{"formula": "Al2Ga2S5Se", "sg": "C2", "case": "+1.5% biaxial strain in the (001) plane", "xc": "SevenNet-l3i5 (machine-learned potential)", "energy relative to the unstrained cell [meV/atom]": 4.573, "mean in-plane stress, positive in tension [GPa]": 2.548}
{"formula": "orthorhombic Ir3B2", "sg": "Imma, #74", "case": "ε_[001] = -0.5%, uniaxial", "xc": "MACE-MPA-0 (machine-learned potential)", "energy relative to the unstrained cell [meV/atom]": 0.324, "uniaxial stress, positive in tension [GPa]": -1.684}
{"formula": "orthorhombic NaSbO3", "sg": "Cmcm, #63", "case": "+2% [010] uniaxial strain, lateral dimensions fixed", "xc": "DFT (r2SCAN)", "energy relative to the unstrained cell [meV/atom]": 4.467, "uniaxial stress, positive in tension [GPa]": 6.258}
{"formula": "trigonal Mg3Pd4Ga2", "sg": "P-3m1, #164", "case": "-2.4% (0001) biaxial strain", "xc": "DFT (r2SCAN)", "remark": "doubtful", "energy relative to the unstrained cell [meV/atom]": 13.82}
{"formula": "monoclinic C18H8N4O2", "sg": "C2/m, #12", "case": "ε_[100] = +1%, uniaxial", "xc": "r²SCAN+D3(BJ)-ATM", "energy relative to the unstrained cell [meV/atom]": 0.029, "uniaxial stress, positive in tension [GPa]": 0.107}
{"formula": "TlSe-type In0.5Ga0.5Te", "sg": "I4/mcm, #140", "case": "-3% (100) biaxial strain", "xc": "DFT (r2SCAN)", "energy relative to the unstrained cell [meV/atom]": 10.12, "mean in-plane stress, positive in tension [GPa]": -1.765}
{"formula": "triclinic ordered PtSe0.125S0.875", "sg": "P1, #1", "case": "ε_[010] = +1.6%, uniaxial", "xc": "CHGNet 0.3.0 (machine-learned potential)", "energy relative to the unstrained cell [meV/atom]": 0.602, "uniaxial stress, positive in tension [GPa]": 0.707}
{"formula": "orthorhombic Sc2Ni2Zn", "sg": "Immm, #71", "case": "ε_biax = -2.25% in the (010) plane, all other strains zero", "xc": "PET-OMAD-S (machine-learned potential)", "energy relative to the unstrained cell [meV/atom]": 12.21, "mean in-plane stress, positive in tension [GPa]": -5.965}
{"formula": "Cu3Au-type PtCu3", "case": "ε_biax = +2% in the (110) plane, all other strains zero", "xc": "EAM (force field)", "energy relative to the unstrained cell [meV/atom]": 9.740, "mean in-plane stress, positive in tension [GPa]": 6.122}
{"formula": "GaAl4P4As", "sg": "R3m", "case": "+2.4% shear strain between [0001] and [11-20]", "xc": "PET-MAD-S 1.6 (machine-learned potential)", "energy relative to the unstrained cell [meV/atom]": 1.471, "shear stress [GPa]": 0.959}
{"formula": "trigonal Au4In3Sb3", "sg": "P3m1, #156", "case": "+1% (0001) biaxial strain", "xc": "SevenNet-l3i5 (machine-learned potential)", "energy relative to the unstrained cell [meV/atom]": 0.757, "mean in-plane stress, positive in tension [GPa]": 0.500}
{"formula": "tetragonal Nb5Mn", "sg": "P4/mmm, #123", "case": "ε_[100] = +2%, uniaxial", "xc": "PET-OMat-S (machine-learned potential)", "energy relative to the unstrained cell [meV/atom]": 3.611, "uniaxial stress, positive in tension [GPa]": 3.336}
{"formula": "tetragonal TaNbCo3Al3", "sg": "P4mm, #99", "case": "+1% (001) biaxial strain", "xc": "DFT (r2SCAN)", "energy relative to the unstrained cell [meV/atom]": 1.640, "mean in-plane stress, positive in tension [GPa]": 1.939}
{"formula": "monoclinic In5BAs6", "sg": "Pm, #6", "case": "-1% (001) biaxial strain", "xc": "PET-OMAD-S (machine-learned potential)", "energy relative to the unstrained cell [meV/atom]": 2.015, "mean in-plane stress, positive in tension [GPa]": -1.248}
{"formula": "trigonal Hg5ZnS2Te4", "sg": "P3m1, #156", "case": "ε_[1-100] = +2%, uniaxial", "xc": "PET-OMat-S (machine-learned potential)", "energy relative to the unstrained cell [meV/atom]": 1.657, "uniaxial stress, positive in tension [GPa]": 0.797}
{"formula": "tetragonal ordered Hf0.5Ti0.5O2", "sg": "P-421m, #113", "case": "-0.8% (001) biaxial strain", "xc": "PET-MAD-S 1.6 (machine-learned potential)", "energy relative to the unstrained cell [meV/atom]": 1.699, "mean in-plane stress, positive in tension [GPa]": -3.006}